Simulation summary

Crystal & Space group & System & Functional & C$_{Q}$(⁶⁹Ga) [MHz] & Spin-up minus spin-down electron count in the atom's Voronoi cell [electrons] \\
\hline
wurtzite GaN & P63mc & interstitial H next to interstitial N, charge +1, spin 1/2, about C1 symmetry, nucleus: Ga with 4 N at 1.90 to 1.94 Å, 1.92 Å from the atom with the most spin & PBEsol on HSE06 geometries & 21.8 & -0.002 \\